Computed values

At the r²SCAN+D3(BJ)-ATM level, the Ir-Rh compound IrRh3 (Pmmm) shows a density of electronic states g(E) within roughly 0.4 eV on either side of the Fermi level of 1.177 states/eV per atom. According to HSE06+D3(BJ), a neutral S vacancy (site 4 of 5) in SnPt4S10 (C2/m) (30-atom cell) has a calculated largest eigenvalue gap in the neighborhood of the Fermi level of 0.934 eV and a calculated energy gap between occupied and unoccupied states of 0.934 eV. At the r²SCAN level, Y6Rh2AlIn5Ge4 (Amm2) shows an average distance between In and its 6 nearest neighbours of 2.872 Å. According to HSE06, the (001) surface plane of lead ruthenium bismuth oxide Pb2RuBiO6 (P21/c) (12.5 Å thick film) (remark: not the ground state) has a mean NN distance of 2.056 Å, a film thickness (nucleus to nucleus) of 11.71 Å and a shortest interatomic distance of 1.798 Å.